* an extra Cu atom in amorphous HfO2, charge +1, mean over cells: r2SCAN meta-GGA (remark: not checked against measurements; a learned potential made the glass; a lower path may be missing) barrier to migrate 10 Å from its lowest site 2.11 eV
* NiAl<sub>3</sub> (nickel trialuminide) in Pnma, cementite-type, c < a < b, (010) plane sheared toward [001], other stresses relaxed: GGA-PBEsol (remark: the same calculation in r2SCAN missed its lab check) ideal shear strength (first peak of the true stress) 9.14 GPa